DFT results

We ran DFT-PBE on half-Heusler TaFeSb and found that its volume per atom is 17.6 Å³/atom.

We ran AM05 on rhombohedral K₄AlTaCl₁₂ in R-3m, no. 166 (+2.4% biaxial strain in the (10-10) plane) (remark: doubtful) and found that its average electron effective mass is 1.76 mₑ.

We ran GW (G₀W₀@PBE) on zinc-blende ZnS (+3% biaxial strain in the (001) plane, other dimensions held) and found that its calculated smallest direct gap is 2.790 eV. Experiment gives unstrained ZnS (zincblende, F-43m) a band gap of 3.68 eV (300 K).

We ran PBEsol+SOC on hexagonal ZrN (zirconium nitride) in P6₃/mmc, no. 194 (-0.5% uniaxial strain along [0001]) and found that its near-Fermi-level density of states (DOS, window half-width ≈ 0.2 eV) is 0.362 states/eV per atom and its avg. Fermi velocity v_F is 4.651 10⁵ m/s.